Calculated properties

LaCeO2I2 (P4mm) by r²SCAN+rVV10 → quadrupole coupling size (O) 0.331 MHz, highest NQR line (O) 0.099 MHz
MnCrVS4 (Cm) by r2SCAN → quadrupole coupling size (Cr) 7.26 MHz, highest NQR line (Cr) 3.73 MHz, field gradient Vzz (V) -1.33 ×10²¹ V/m², field gradient's asymmetry (V) 0.64, quadrupole coupling size (V) 1.68 MHz, highest NQR line (V) 0.344 MHz